First-principles data

| compound | functional | remark | atomic adsorption energy with respect to the isolated atom (negative means binding) [eV] |
|---|---|---|---|
| a single Nb adatom on Cu(110) | r2SCAN+rVV10 | this method missed its lab check on metal adatoms; the adatom is metastable, as it's lower once it enters or rearranges the surface; functionals disagree on its spin | -4.273 |